DFT results

formula, symmetry, method, remark, net spin moment [μ_B/atom]
tetragonal BaAgCuGeS4, "I-4, no. 82", HSE, -, 0.00
orthorhombic intermetallic Pt3Hg2Bi2, "Cmcm, no. 63", r²SCAN, -, 0.00
Ti3InGa2, Pmma, r²SCAN, -, 0.00
orthorhombic intermetallic Ni2Pd4Pt3, "Cmmm, no. 65", r²SCAN, -, 0.50
Ni2V2O7, C2/m, r2SCAN+rVV10, -, 0.00
KSr2Si3ON5, P21/c, r²SCAN, -, 0.00
Sm3AlO6, Cmc21, r2SCAN+rVV10, 4f moments left out, 0.00
monoclinic CuCo3Si4O10Cl3, "Cm, no. 8", r2SCAN+U+rVV10, the magnetic order is undecided, 0.43
monoclinic lanthanum lutetium thorium nitride (La2LuThN4), "P2/m, no. 10", r²SCAN, -, 0.00
orthorhombic barium holmium telluride (BaHo2Te4), "Pnma, no. 62", r2SCAN+rVV10, 4f moments left out, 0.00
Ti9C6Bi2, C2/m, r²SCAN, -, 0.00
Cs4KTiWO3F9, Pm, r²SCAN, -, 0.00
orthorhombic CsCuZrSe2S, "Cmcm, no. 63", r²SCAN, -, 0.00
rhombohedral magnesium indium iodide (MgInI3), "R-3, no. 148", HSE06+D3, -, 0.00
rhombohedral CoAlSi2Te6, "R3, no. 146", r2SCAN+rVV10, -, 0.00
orthorhombic Ba2Zr3Ir7Pt2Al5, "Amm2, no. 38", r²SCAN, -, 0.00
La7GaN4, P4/mmm, r²SCAN, -, 0.00
monoclinic CaBiMn2GaO8, "P21/m, no. 11", r2SCAN+rVV10, -, 0.00
monoclinic Ba5In3HfTa3O18, "P21/m, no. 11", r²SCAN, -, 0.00
Li8Sr2Al2Sb2Se5, R-3m, r²SCAN, -, 0.00
Heusler Cu2TiIn, -, r²SCAN, -, 0.00
tetragonal intermetallic HfRuIrIn, "P42/mmc, no. 131", r²SCAN, -, 0.00
monoclinic lithium bismuth oxide (LiBi3O8), "P2, no. 3", r²SCAN, -, 0.00
tetragonal BeSi2As2, "I-4m2, no. 119", r²SCAN, -, 0.00